First-principles data

r2SCAN run on AlOs (Pm-3m), I bound to the Os vacancy (remark: not checked against measurements; the lowest interstitial has a host atom off its site, which may take a high barrier to reach; the small cell strains the interstitial, raising its energy) finished: log10 of the vacancies per host atom needed to trap half of the I (100 °C) = -100.6, log10 of the vacancies per host atom needed to trap half of the I (400 °C) = -55.7, log10 of the vacancies per host atom needed to trap half of the I (800 °C) = -34.9